rhombohedral Ba₂AuSi in R3m, No. 160 by r2SCAN+SOC => density of states N(E) averaged over approximately EF ± 0.4 eV 0.622 states/eV per atom
tetragonal SrBiSe₂F in P4/nmm, No. 129, sheet, 2 layers by PET-MAD-S 1.6+D3(BJ) (machine-learned potential) => cleaving energy 0.60 J m⁻²
monoclinic Sn₂Ge₅C in Pm, No. 6, neutral tin self-interstitial (Snᵢ), 32-atom cell, from the pure elements by HSE (remark: doubtful: it includes the strain energy of another functional's geometry) => formation energy E_f 2.65 eV
(101̄1) hexagonal diamond silicon surface, 10.3 Å film, hydrogen-capped by LDA => VBM depth below vacuum 4.71 eV